Calculated properties

Formula & Space group & Case & Theory & Remark & CBM depth below vacuum [eV] \\
\hline
WSTe & - & sheet & r2SCAN & - & 3.82 \\
Ba₅SnS₆ & C2/m, No. 12 & (0 1 0) face, film thickness 6.6 Å & HSE06 & - & 1.63 \\
Cd₄S₃Te & R3m, No. 160 & (112̄0) face, film thickness 4.2 Å & PBEsol & - & 3.72 \\
BaAg2SiSe2Te2 & Fmm2 & (110) surface, 3.6 Å film & HISS & - & 3.30 \\
Tl₃ClBr₂ & Immm, No. 71 & (0 1 0) face, film thickness 13.0 Å & HSE06 & - & 2.35 \\
Cs₂NiH₄ & I4/mmm, No. 139 & (1 0 0) face, film thickness 9.1 Å & HSEsol & - & 1.58 \\
Ga₅P₂Sb₃ & R3m, No. 160 & (112̄0) face, film thickness 8.3 Å & TASK & - & 3.50 \\
In₃GaSe₃S & - & sheet & PBEsol & - & 4.38 \\
W2Mo3S6Se4 & Cm & sheet, 2 layers & r2SCAN+D3(BJ) & - & 4.09 \\
potassium hydrogen sulfide (KHS) & R3m, No. 160 & (112̄0) face, film thickness 4.9 Å & r2SCAN+rVV10 & - & 1.49 \\
ScInZnSe3 & P21/m & (001) surface, 9.7 Å film & HSE06 & - & 3.45 \\
barium zinc oxysulfide (BaZnOS) & Pca2₁, No. 29 & (1 0 0) face, film thickness 9.4 Å & r2SCAN & - & 1.93 \\
Sr2In2O5 & C2/m & (100) surface, 4.8 Å film & PBEsol & - & 2.84 \\
Ga₃Al₂P₄Sb & Cm, No. 8 & (0 1 0) face, film thickness 7.9 Å & HISS & - & 3.98 \\
BaCu₂Te₂ & Pnma, No. 62 & (0 1 0) face, film thickness 4.4 Å & r2SCAN & - & 2.47 \\
Tl₂HgSnTe₄ & I4̄2m, No. 121 & (1 0 0) face, film thickness 12.6 Å & mBEEF & - & 4.72 \\
InSbSSe₂ & P3m1, No. 156 & sheet, 1-layer-thick film & HSEsol & doubtful & 4.42 \\
MoSSe & Pmmn, No. 59 & sheet, 2 layers thick & r2SCAN+D3(BJ)-ATM & - & 4.23 \\
BaLaNO & Pca21 & (100) surface, 11.1 Å film & r2SCAN & - & 1.00 \\
silver(I) nitrate (AgNO₃) & P2₁2₁2, No. 18 & (0 0 1) face, film thickness 15.3 Å & PBEsol & - & 4.44 \\
Sb₄S₃Te₃ & P2/m, No. 10 & sheet, 1-layer-thick film & vdW-DF-cx & - & 5.04 \\
Rb2LiRhBr6 & P-3m1 & (11-20) surface, 10.9 Å film & r2SCAN & - & 4.57 \\
NaLi₂AgI₄ & I4̄2m, No. 121 & (1 0 0) face, film thickness 13.2 Å & HSE06 & - & 3.12 \\
InGaP₂ & Cm, No. 8 & (0 1 0) face, film thickness 6.0 Å & HSE06 & - & 4.55 \\
Ca2BN2F & Pnma & (001) surface, 9.9 Å film & HISS & - & 1.40 \\
Y₂LuScO₆ & P2₁/c, No. 14 & (0 1 0) face, film thickness 8.2 Å & HISS & - & 1.71 \\
MnS2O6F2 & P-3 & sheet, 2 layers & LDA+U & - & 2.54 \\
Ca₂AlTaO₆ & P2₁/c, No. 14 & (0 1 0) face, film thickness 8.1 Å & rev-vdW-DF2 & - & 2.94 \\
EuCrO₃ & - & (001) film, slab thickness of about 8 Å & HSE06 & not the ground state; doubtful & 4.71 \\
yttrium sesquitelluride (Y₂Te₃) & Fddd, No. 70 & (0 0 1) face, film thickness 12.9 Å & PBEsol & - & 4.04 \\
ZrSnS₄ & - & sheet & GAM & - & 6.10 \\
SnZrS₃ & Pnma, No. 62 & (0 1 0) face, film thickness 3.7 Å & LDA & - & 4.43 \\